- La2NiSb4 (lanthanum nickel antimonide) [P-4m2]: r2SCAN+rVV10 formation energy -0.95 eV per atom
- Ba2Au2BiAs [P-6m2]: r2SCAN+rVV10 formation energy -0.96 eV per atom
- La5Al2Te2 (lanthanum aluminum telluride) [Cmce]: r2SCAN+rVV10 formation energy -1.01 eV per atom
- Mg3RhPt2In3 intermetallic [P-62m]: r²SCAN formation energy -0.59 eV per atom
- BaPd2Cu3 intermetallic [P6/mmm]: r²SCAN formation energy -0.24 eV per atom
- K4Y3ScSe8 (potassium yttrium scandium selenide) [R-3m]: r2SCAN+rVV10 formation energy -2.01 eV per atom
- Ag5S2F [Cm]: r²SCAN formation energy -0.35 eV per atom
- Zr3SbS8 [R-3m]: r2SCAN+rVV10 formation energy -1.37 eV per atom
- AgSeF6 [P312]: r²SCAN formation energy -1.54 eV per atom
- NiAu2Zn2 intermetallic [C2/m]: r²SCAN formation energy -0.14 eV per atom
- NH4OCN [P4/nmm]: r2SCAN+rVV10 formation energy -0.52 eV per atom; vs measured: formation enthalpy -312 kJ/mol
- Ag2PO4 [I4/mmm]: r²SCAN formation energy -1.22 eV per atom